Simulation summary

Crystal, System, Method, Lattice thermal conductivity κL [W/m-K], Isotopically pure κph [W/m-K], Lattice thermal conductivity of a polycrystal with 100 nm grains [W/m-K], Lattice thermal diffusivity (D_lat) [mm²/s], CV per unit volume [MJ/(m³ K)], Heat-capacity-weighted relative anharmonic linewidth (% of phonon frequency)
Mg₃Al₂Si₃O₁₂ garnet, temperature: 600 K, r²SCAN, 2.6, 2.7, 2.5, 0.66, 3.87, 7.7